## vacancy-compensated Zn-doped wurtzite Al0.67Sc0.33N (Zn on 18.8% of cation sites, vacancies on 6.25% of N sites), fully relaxed, single Al23Sc16Zn9N45 SQS, single domain
DFT (PBEsol) results
remark: the same calculation in r2SCAN+rVV10 missed its lab check
piezoelectric charge constant d33: 36.0 pm/V
piezoelectric charge constant d31: -12.3 pm/V
piezoelectric charge constant d15: -2.1 pm/V
clamped-film piezoelectric coefficient d33,f along c: 17.15 pm/V

## polar orthorhombic HfO2 (space group 29) with cation-site Sr at 9.38% and compensating O vacancies on 4.69% of the O sublattice, no applied stress, random alloy modelled by one Hf29Sr3O61 SQS, single-domain, axis convention: 1 the longest axis, 3 parallel to P on the fluorite-referenced branch
HSE06 hybrid DFT results
remark: not checked against measurements; the polar phase is strongly distorted; uncertain, as one strain is very soft; functionals disagree widely
piezoelectric charge constant d33: -308.9 pm/V

## polar o-ZrO2 co-doped on the cation sublattice with Al (12.5%) and Ta (12.5%), no applied stress, random alloy modelled by one Zr24Al4Ta4O64 SQS, single-domain, axis convention: 1 the longest axis, 3 parallel to P on the fluorite-referenced branch
DFT (PBEsol) results
remark: not checked against measurements; uncertain, as one strain is very soft
piezoelectric charge constant d33: -3.6 pm/V
piezoelectric charge constant d31: -11.5 pm/V
piezoelectric charge constant d32: -2.0 pm/V
piezoelectric charge constant d15: -10.1 pm/V
piezoelectric charge constant d24: 8.5 pm/V

## wurtzite GaN co-doped with Ca (16.7% of cation sites) and Ti (16.7% of cation sites), fully relaxed, single Ga32Ca8Ti8N48 SQS, single domain
r2SCAN meta-GGA results
remark: the same calculation in r2SCAN+rVV10 missed its lab check
piezoelectric charge constant d33: 7.1 pm/V
piezoelectric charge constant d31: -3.2 pm/V
piezoelectric charge constant d15: -3.6 pm/V
clamped-film piezoelectric coefficient d33,f along c: 4.36 pm/V

## polar o-HfO2 co-doped on the cation sublattice with Al (6.25%) and Nb (6.25%), no applied stress, random alloy modelled by one Hf28Al2Nb2O64 SQS, single-domain, axis convention: 1 the longest axis, 3 parallel to P on the fluorite-referenced branch
r2SCAN meta-GGA results
remark: not checked against measurements
piezoelectric charge constant d33: -1.7 pm/V
piezoelectric charge constant d31: -8.7 pm/V
piezoelectric charge constant d32: -1.5 pm/V
piezoelectric charge constant d15: -7.4 pm/V
piezoelectric charge constant d24: 7.6 pm/V
clamped-film piezoelectric coefficient d33,f along c: -3.94 pm/V

## polar o-ZrO2 co-doped on the cation sublattice with Y (3.12%) and V (3.12%), no applied stress, random alloy modelled by one Zr30YVO64 SQS, single-domain, axis convention: 1 the longest axis, 3 parallel to P on the fluorite-referenced branch
r²SCAN+rVV10 results
remark: not checked against measurements
piezoelectric charge constant d33: -2.6 pm/V
piezoelectric charge constant d31: -4.8 pm/V
piezoelectric charge constant d32: -3.3 pm/V
piezoelectric charge constant d15: -5.1 pm/V
piezoelectric charge constant d24: 9.3 pm/V
clamped-film piezoelectric coefficient d33,f along c: -4.96 pm/V

## wurtzite GaN co-doped with Li (8.33% of cation sites) and Hf (16.7% of cation sites), fully relaxed, single Ga36Hf8Li4N48 SQS, single domain
r²SCAN+rVV10 results
remark: this method missed its lab check
piezoelectric charge constant d33: 9.0 pm/V
piezoelectric charge constant d31: -3.3 pm/V
piezoelectric charge constant d15: -3.7 pm/V
clamped-film piezoelectric coefficient d33,f along c: 6.20 pm/V

## wurtzite Al0.75Sc0.25N co-doped with Mg (2.08% of cation sites) and Si (2.08% of cation sites), fully relaxed, single Al34Sc12SiMgN48 SQS, single domain
DFT (PBEsol) results
remark: the same calculation in r2SCAN+rVV10 missed its lab check
piezoelectric charge constant d33: 17.2 pm/V
piezoelectric charge constant d31: -6.4 pm/V
piezoelectric charge constant d15: -3.1 pm/V
clamped-film piezoelectric coefficient d33,f along c: 10.05 pm/V

## wurtzite AlN co-doped with Zn (12.5% of cation sites) and Ti (12.5% of cation sites), fully relaxed, single Al36Zn6Ti6N48 SQS, single domain
DFT-LDA results
remark: the same calculation in r2SCAN+rVV10 missed its lab check
piezoelectric charge constant d33: 10.2 pm/V
piezoelectric charge constant d31: -4.0 pm/V
piezoelectric charge constant d15: -3.0 pm/V
clamped-film piezoelectric coefficient d33,f along c: 6.76 pm/V

## wurtzite AlN co-doped with Mg (12.5% of cation sites) and Sn (12.5% of cation sites), fully relaxed, single Al36Mg6Sn6N48 SQS, single domain
DFT (PBEsol) results
remark: the same calculation in r2SCAN+rVV10 missed its lab check
piezoelectric charge constant d33: 7.9 pm/V
piezoelectric charge constant d31: -3.3 pm/V
piezoelectric charge constant d15: -4.1 pm/V
clamped-film piezoelectric coefficient d33,f along c: 5.66 pm/V

## gadolinium-doped wurtzite Al0.83Sc0.17N (8.33% of cation sites), fully relaxed, single Al36Sc8Gd4N48 SQS, single domain
DFT-LDA results
remark: the same calculation in r2SCAN+rVV10 missed its lab check
piezoelectric charge constant d33: 16.8 pm/V
piezoelectric charge constant d31: -6.5 pm/V
piezoelectric charge constant d15: -3.8 pm/V
clamped-film piezoelectric coefficient d33,f along c: 9.68 pm/V

## Hf-doped wurtzite Zn0.67Mg0.33O with Hf on 4.17% of cation sites and charge-compensating vacancies on 4.17% of cation sites, fully relaxed, single Zn28Mg16Hf2O48 SQS, single domain
r2SCAN meta-GGA results
remark: the same calculation in r2SCAN+rVV10 missed its lab check
piezoelectric charge constant d33: 29.7 pm/V
piezoelectric charge constant d31: -11.1 pm/V
piezoelectric charge constant d15: -8.0 pm/V
clamped-film piezoelectric coefficient d33,f along c: 12.90 pm/V